{"compound": "RuF adsorbed on Ru(0001)", "method": "RPBE//rev-vdW-DF2", "remark": "the same calculation in rev-vdW-DF2 missed its lab check", "formation energy (against Ru(s), HF(g) and H2(g)) [eV]": 0.26}
{"compound": "aqueous cleavage of the Si-F bond of Si(OH)3-F by HO2⁻ (keeping its O-O bond)", "system": "3 additional explicit water molecules, 1 M etchant, associative mechanism", "method": "DLPNO-CCSD(T)/CBS//B3LYP-D4 plus ωB97M-V/SMD solvation", "remark": "this method missed its lab check; the change with temperature is unreliable", "log10 of the Eyring rate per bond in s⁻¹ (80 °C, 1 mol/L of etchant)": 7.9}
{"compound": "180-degree domain wall lying in (010) in ferroelectric Pca21 Hf0.5Zr0.5O2", "system": "with the tetragonal pattern kept and the polar layers shifted by half a cell, cations ordered in planes that alternate along c, at +2% biaxial strain across the polar axis", "method": "r²SCAN+rVV10", "mean bond length of Hf (inside a domain) [Å]": 2.164, "mean bond length of Zr (inside a domain) [Å]": 2.180, "mean bond length of Hf (at the wall) [Å]": 2.206, "mean bond length of Zr (at the wall) [Å]": 2.216, "mean bond length of Hf (at the moving wall's transition state) [Å]": 2.145, "mean bond length of Zr (at the moving wall's transition state) [Å]": 2.163}
{"compound": "AlB2-type MgB2", "space_group": "P6/mmm", "method": "TASK", "remark": "not checked against measurements", "product ρλ of resistivity and mean free path (constant mean free path, along a) [×10⁻¹⁶ Ω m²]": 8.66, "product ρλ of resistivity and mean free path (constant mean free path, along c) [×10⁻¹⁶ Ω m²]": 12.2, "product ρλ of resistivity and mean free path (constant mean free path, averaged over directions) [×10⁻¹⁶ Ω m²]": 9.59}
{"compound": "gaseous SiMe2(OSiMe3)⁻", "system": "singlet, anion of: dimethyl(trimethylsiloxo)silicon", "method": "ωB97X-D3(BJ)", "Si-C distance (center to ligand) [Å]": 1.939, "Si-O distance (center to ligand) [Å]": 1.767, "C-Si-C angle (at the central atom) [degrees]": 97, "C-Si-O angle (at the central atom) [degrees]": 97}
{"compound": "monoclinic hafnium dioxide", "system": "Nb_{Hf}-N_{i} complex, charge +4, C1 symmetry, local vibrational mode: the 2nd highest of 2", "method": "DFT (r2SCAN)", "remark": "its lab check passed, but had no case like this; may lie within the host's longitudinal optical band", "isotope shift of the harmonic wavenumber (¹⁵N in place of ¹⁴N at the defect's N) [cm-1]": -12.7, "isotope shift of the harmonic wavenumber (¹⁸O in place of ¹⁶O at an O 1.40 Å from the defect's N) [cm-1]": -7.5}
{"compound": "SiOCH, modeled as methylated amorphous SiO2 with 2.8 Si-CH3 and 1.4 OH per nm²", "system": "reaction [C2H3O2]* + Ru(cymene)(chd) → [C2H3O2]Ru(cymene)* + chd (Ru(cymene)(chd) = (1,3-cyclohexadiene)(p-cymene)ruthenium) at a full inhibitor layer of acetic acid (bound by AcOH + OH* → C2H3O2* + H2O; 0.7 per nm²), slab cell with a surface area of 1.45 nm²", "method": "r²SCAN+rVV10", "remark": "not checked against measurements; one patch of a glass that a learned potential made; the slab may have a lower form", "reaction energy (from the separated reactants to the separated products) [eV]": 2.16}
{"compound": "amorphous In-Ga-Zn oxide (In:Ga:Zn = 2:1:2)", "system": "O atom (bonded to 1 In and 2 Ga; 3.10 Å from the defect) at interstitial H (charge -1; as H on metal; nearest metals Ga at 1.7 Å, In at 1.9 Å, In at 3.0 Å, Ga at 3.0 Å and In at 3.2 Å)", "method": "LAK on r²SCAN geometries", "remark": "such values missed their lab check; a learned potential made the glass; usually not the lowest form at this charge", "quadrupole coupling C_Q of ¹⁷O [MHz]": 4.64}
{"compound": "amorphous InGaZnO4 (cooled at 3 K/ps)", "system": "O atom (bonded to 1 In and 1 Ga; 3.94 Å from the defect) at interstitial H (charge -1; as a hydroxyl; nearest metals Zn at 2.5 Å, Ga at 2.7 Å, Ga at 2.8 Å, Zn at 2.8 Å and In at 2.9 Å)", "method": "DFT (r2SCAN)", "remark": "not checked against measurements; a learned potential made the glass; metals trap two of the electrons, and in HSE06 such forms are almost never as stable as charge +1; without the cell's charged background, about 0.2 eV higher per unit of positive charge; with the core hole its sign may differ", "initial-state O 1s binding-energy shift (relative to its element's mean in the defect-free film) [eV]": -0.70, "initial-state O 1s binding-energy shift (relative to the same atom without the defect) [eV]": -0.10}
{"compound": "gaseous Si(NH2)", "system": "name: amidosilicon", "method": "binary-encounter-Bethe (BEB) theory on Hartree-Fock orbitals with an ωB97M-V threshold", "remark": "not checked against measurements", "total electron-impact ionization cross section at 50 eV [Å²]": 6.70, "total electron-impact ionization cross section at 70 eV [Å²]": 6.64, "total electron-impact ionization cross section at 100 eV [Å²]": 6.14, "total electron-impact ionization cross section at 200 eV [Å²]": 4.57, "total electron-impact ionization cross section at 500 eV [Å²]": 2.56, "total electron-impact ionization cross section at 1000 eV [Å²]": 1.53}
{"compound": "gas-phase reaction GaBr3(C2H4) → GaBr3 + C2H4", "method": "a collision-limit estimate on PBE0-D3(BJ)", "remark": "not checked against measurements; a ligand is only loosely held", "log10 of an upper bound on the high-pressure rate constant in s⁻¹ (200 °C)": 12.5}
{"compound": "a single W adatom on Cu(111) with a quarter monolayer of S", "method": "transition-state theory on r²SCAN+rVV10", "remark": "not checked against measurements; the added element's arrangement is assumed; the prefactor is assumed, and may be tenfold off", "rate per path of hopping in the easiest direction (25 °C) [s⁻¹]": 2.4e-18, "rate per path of hopping in the easiest direction (100 °C) [s⁻¹]": 3.9e-12, "rate per path of hopping in the easiest direction (250 °C) [s⁻¹]": 5.1e-05, "rate per path of hopping in the easiest direction (400 °C) [s⁻¹]": 0.48}
{"compound": "O-covered TiN(111) (1 ML O in the sites the next N layer would occupy), 1/3 of the O carrying H", "system": "reaction O-H* + Ru(chd)(CO)3 → O-Ru(CO)3(chd·H)* (Ru(chd)(CO)3 = tricarbonyl(1,3-cyclohexadiene)ruthenium), slab cell with a surface area of 0.93 nm²", "method": "r²SCAN+rVV10", "remark": "not checked against measurements", "reaction energy (from the separated reactants to the adsorbed products) [eV]": -0.61}
{"compound": "H-terminated Si(100)-(2×1), one H per dimer atom", "system": "etch step (*Si)2(*SiH)SiH + MeOH(g) → (*Si)2(*SiH)Si(OCH3) + H2(g) (MeOH replacing H), A = 1.18 nm² per surface cell", "method": "ωB97M-V//r²SCAN+rVV10", "remark": "r2SCAN+rVV10 missed its lab check on barriers", "activation barrier (from the adsorbed state) [eV]": 1.65, "transition-state energy (relative to the separated reactants) [eV]": 1.32, "reverse barrier (from the adsorbed products) [eV]": 2.12, "overall barrier (largest rise from any state to a later one, desorption included) [eV]": 1.65}
{"compound": "wurtzite ZnO", "space_group": "P63mc", "system": "Cu on Zn's site next to a vacancy of Zn, charge -1, spin 1, about Cs symmetry, nucleus: Zn with 4 O at 1.95 to 2.02 Å, 3.26 Å from the atom with the most spin, mean of 2 alike", "method": "r²SCAN on HSE06 geometries", "quadrupole coupling eQVzz/h of ⁶⁷Zn [MHz]": 8.87, "net spin on the atom (in its Voronoi cell) [electrons]": 0.005}
{"compound": "surface reaction Al(CH3CH(CH3)O)(CH3)2(ads) → Al(CH3)2(ads) + CH3CH(CH3)O(ads) on the Al termination of Al3Ti(110)", "method": "harmonic transition-state theory on r²SCAN+rVV10//rev-vdW-DF2", "remark": "the same calculation in rev-vdW-DF2 missed its lab check on barriers; only an estimate, as no saddle converged; a reactant or product has no intact minimum", "log10 of the backward rate constant in s⁻¹ (300 °C, per site at unit coverages)": 10.3}
{"compound": "sixth transition state in the aqueous cleavage of the Si-N bond of Si(NH2)3-N(SiH3)2 (a cluster model of silicon nitride) by water (helped by HF)", "system": "3 further explicit waters, etchant at 1 mol/L, associative path; at this point: 2 H transfers", "method": "B3LYP-D4/C-PCM", "Si-N distance (bond to the leaving group) [Å]": 2.041, "magnitude of the imaginary frequency [cm-1]": 992}
{"compound": "the gas-phase dissociative ionization e⁻ + VO(OiPr) → VO + OiPr⁺ (rearranged) + 2 e⁻", "method": "B2GP-PLYP-D3(BJ)//ωB97X-D3(BJ)", "remark": "not checked against measurements", "thermochemical threshold energy at 0 K [eV]": 9.67}
{"compound": "loss of one F atom from adsorbed SiH2F2 to the W(110) surface, leaving SiH2F* and F*", "method": "optB88-vdW//rev-vdW-DF2", "remark": "the same calculation in rev-vdW-DF2 missed its lab check; it probably has a faster way to split", "activation barrier from the adsorbed reactant [eV]": 0.45, "energy of the transition state relative to the gas-phase reactant [eV]": -1.68}
{"compound": "gas-phase reaction AlH(CH3)Cl → AlCl + CH4", "method": "transition-state theory on PBE0-D3(BJ) with Lindemann falloff", "remark": "the same calculation in ωB97M-V missed its lab check on main-group rates", "log10 of the rate constant in s⁻¹ (300 °C, in 100 Pa of N2)": -16.1}
{"compound": "OH-terminated amorphous Al2O3 (7.2 OH nm⁻²)", "system": "reaction O-[C3H9Si]* + MoF6 → O-MoF5* + [C3H9Si]F at a full inhibitor layer of (dimethylamino)trimethylsilane (bound by SiMe3(NMe2) + H* → SiC3H9* + C2H7N; 2.7 per nm²), 1.11 nm² supercell, gas pressure 10 Pa", "method": "transition-state theory on optB88-vdW//r²SCAN+rVV10", "remark": "not checked against measurements; one patch of a glass that a learned potential made; the slab has a lower form; with estimated vibrations", "log10 of the net rate per site in s⁻¹, ignoring competing reactions (250 °C)": -6.8, "log10 of the net rate per site in s⁻¹, ignoring competing reactions (400 °C)": -5.6, "log10 of the net rate per site in s⁻¹, ignoring competing reactions (550 °C)": -4.7}
{"compound": "gaseous FeCp", "system": "name: (cyclopentadienyl)iron", "method": "ωB97M-V without VV10//ωB97X-D3(BJ)", "remark": "not checked against measurements; a ground state's spin is unsure", "mean static electronic polarizability [Å³]": 13.8}
{"compound": "wurtzite GaN alloyed with Ca and Zr at 4.17% and 4.17% of the cation sites, respectively", "system": "zero pressure, single Ga44Ca2Zr2N48 SQS realization, uniform (no nucleation or domain walls) switching through the layered hexagonal structure", "method": "r²SCAN+rVV10", "mean travel of the anions relative to the cations [Å]": 1.262, "effective charge of an anion over its travel [e]": -2.98}
{"compound": "indium(III) phosphide", "space_group": "F-43m", "system": "[111] tensile test at a constant confining pressure of 8 GPa, other stresses relaxed, stress and strain measured from the hydrostatically compressed state", "method": "DFT (r2SCAN)", "strain enthalpy (at 15% tensile strain) [meV/atom]": 195.7, "strain enthalpy (at 17.5% tensile strain) [meV/atom]": 261.0, "strain enthalpy (at 20% tensile strain) [meV/atom]": 331.9, "strain enthalpy (at 22.5% tensile strain) [meV/atom]": 406.0, "strain enthalpy (at 23.8% tensile strain) [meV/atom]": 443.4, "strain enthalpy (at 25% tensile strain) [meV/atom]": 480.9}